Calculated properties

C2H5 adsorbed on the (0001) surface of ruthenium precovered with 1.3 hfac per nm², 1.59 nm² cell, hfac: hexafluoroacetylacetonate by rev-vdW-DF2 (remark: this method missed its lab check on clean surfaces; the clean surface's cell may differ in width) => adsorption energy relative to that on the clean surface (positive = destabilized) -0.15 eV
adsorbed AlI3 on NiAl(110) (mixed Al/Ni termination, CH2CHCH2 precoverage 3.2 nm⁻²), surface cell area 0.94 nm² by RPBE//rev-vdW-DF2 (remark: the same calculation in rev-vdW-DF2 missed its lab check on clean surfaces; the layer rearranges into a higher form than its reference, and a lower one may exist; it may split as it lands) => adsorption energy relative to that on the clean surface (positive = destabilized) 1.16 eV
TiCpCl3 adsorbed on Al-terminated γ-TiAl(110) precovered with 17.5 Al per nm², surface cell area 1.37 nm² by RPBE//rev-vdW-DF2 (remark: the same calculation in rev-vdW-DF2 missed its lab check on clean surfaces; an adsorbed state may be short-lived; may include the slab's own magnetism; it binds differently on the clean surface) => adsorption energy relative to that on the clean surface (positive = destabilized) 0.27 eV
CH2CH2OH adsorbed on Mo(110) precovered with 1.7 PhEt per nm², 1.75 nm² cell, PhEt: ethylbenzene by rev-vdW-DF2 (remark: this method missed its lab check on clean surfaces; the search may have missed a lower arrangement of the layer; the clean surface was searched harder than the layer; the clean surface's cell may differ in width) => adsorption energy relative to that on the clean surface (positive = destabilized) 0.27 eV
HI adsorbed on Si-terminated PtSi(011) (axes b < a < c) precovered with 6.3 I per nm², surface cell area 1.58 nm² by optB88-vdW//rev-vdW-DF2 (remark: the same calculation in rev-vdW-DF2 missed its lab check on clean surfaces; the surface itself rearranges; an adsorbed state may be short-lived) => adsorption energy relative to that on the clean surface (positive = destabilized) 0.03 eV
Al(C2H5)3 adsorbed on Al-terminated θ-CuAl2(001) precovered with 1.1 iPr-amd per nm², 1.83 nm² cell, iPr-amd: N,N'-diisopropylacetamidinate by r2SCAN+rVV10//rev-vdW-DF2 (remark: the same calculation in rev-vdW-DF2 missed its lab check on clean surfaces; the surface itself rearranges; the layer rearranges into a higher form than its reference, and a lower one may exist; the clean surface's cell may differ in width) => adsorption energy relative to that on the clean surface (positive = destabilized) 0.06 eV
adsorbed Si2Cl6 on CoSi(100) (mixed Co/Si termination, CO precoverage 3.4 nm⁻²), surface cell area 1.17 nm² by optB88-vdW//rev-vdW-DF2 (remark: the same calculation in rev-vdW-DF2 missed its lab check on clean surfaces; an adsorbed state may be short-lived) => adsorption energy relative to that on the clean surface (positive = destabilized) 0.56 eV
SiHCl2 at Si-terminated MoSi2(112) (tetragonal polymorph) precovered by 2.4 (CH3)3CN per nm², surface cell area 1.65 nm² by r2SCAN+rVV10//rev-vdW-DF2 (remark: the same calculation in rev-vdW-DF2 missed its lab check on clean surfaces; the layer rearranges into a higher form than its reference, and a lower one may exist; an adsorbed state may be short-lived; the clean surface's cell may differ in width) => adsorption energy relative to that on the clean surface (positive = destabilized) 0.46 eV